DFT results

## P migration in the +1 charge state along Si⁴⁺-O-Si⁴⁺ in amorphous SiO$_2$ (model A, across site 5, Si-O-Si angle 125°)
r2SCAN (VASP, relaxed, arrangements: 3) results
formation energy relative to the atom in crystalline Si and a host with the same charge: -0.67 eV

## fluorine (q = -1) diffusing along Si³⁺–O–Si⁴⁺ bridge 22 (bond angle 141°) in SiO$_2$/Si(111) interface model A at a strain of -2.4%
HSE06 (CP2K, on relaxed structures) results
formation energy relative to the atom in crystalline Si and a host with the same charge: -3.20 eV